Calculated properties

formula & symmetry & system & method & remark & result \\
\hline
KVCl$_6$ & F$\bar{4}$3m & uniaxial strain ∥ [111]: +1% & GGA-PBEsol & doubtful & electron effective mass 1.55 electron masses \\
Zn$_3$PbTe$_4$ & P$\bar{4}$3m & - & MACE-MPA-0 (machine-learned potential) & - & lowest optical phonon at the zone centre (negative if imaginary) 14.67 cm⁻¹ \\
NbMoTi$_4$Si$_2$C$_8$ & Pm & - & mBEEF & - & density of states within about 0.4 eV of the Fermi level 0.328 states/eV per atom \\
Pb2HfTiO6 & P4/mmm & - & GGA-PBEsol & - & onset of strong absorption (10 per μm) 3.012 eV; reflectance at 589 nm 26.10 %; refractive index at 589 nm 3.089; extinction coefficient at 589 nm 0.005; refractive index at 193 nm 2.381; extinction coefficient at 193 nm 1.897 \\
RuSnPb & Ima2 & - & r²SCAN & doubtful: it includes the strain energy of another functional's geometry & formation energy 0.09 eV per atom \\
Ni4Cu5Ru3 & P3m1 & - & GGA-PBEsol & - & formation energy 0.28 eV per atom \\
Nb$_2$W$_3$ & R$\bar{3}$m & - & PET-OMAD-S (machine-learned potential) & - & formation energy -0.04 eV per atom \\
Mg4CoPd2Ag & R-3m & - & GGA-PBEsol & not the ground state & volume 15.5 Å³ per atom \\